When Cd₅HgSe₆ in P31m, trigonal is calculated with DFT-PBEsol, the ΔE_f is -0.50 eV atom⁻¹.

We ran r2SCAN+D3(BJ) on Sb₂ScBiSe₃Te₃ in Pm, monoclinic and found that its ΔE_f is -0.63 eV atom⁻¹.

We ran DFT (r2SCAN) on TlHgInBr3Cl3 in P1 and found that its ΔE_f is -1.05 eV atom⁻¹.

When Fe₆GeGa in P6̄m2, hexagonal is calculated with DFT-PBEsol, the ΔE_f is -0.14 eV atom⁻¹.

When LaPtGeSi in P2₁/m, monoclinic is calculated with DFT-PBEsol (remark: doubtful: it relaxed to a cell whose proportions differ from the given one's by over 8%), the ΔE_f is -1.08 eV atom⁻¹.

When WPt₈ in I4/mmm, tetragonal is calculated with DFT (LDA) (remark: doubtful: it includes the strain energy of another functional's geometry), the ΔE_f is -0.20 eV atom⁻¹.

When La2TaN3O in Immm is calculated with DFT-PBEsol, the ΔE_f is -1.86 eV atom⁻¹.

When Ba₂Hf₂ZrO₈ in C2/m, monoclinic is calculated with OFR2, the ΔE_f is -3.44 eV atom⁻¹.

When HfCo₄Ge₆ in I4̄2m, tetragonal is calculated with hybrid DFT (HSE06) (remark: doubtful: it includes the strain energy of another functional's geometry), the ΔE_f is -0.09 eV atom⁻¹.

We ran MACE-MPA-0 (machine-learned potential) on HgAlSCl in P3m1, trigonal and found that its ΔE_f is -0.99 eV atom⁻¹.

When AuSnInSe₃ in Cmcm, orthorhombic is calculated with DFT (r2SCAN), the ΔE_f is -0.45 eV atom⁻¹.

When Ca₄H₆BrCl in C2/m, monoclinic is calculated with DFT-PBEsol, the ΔE_f is -1.06 eV atom⁻¹.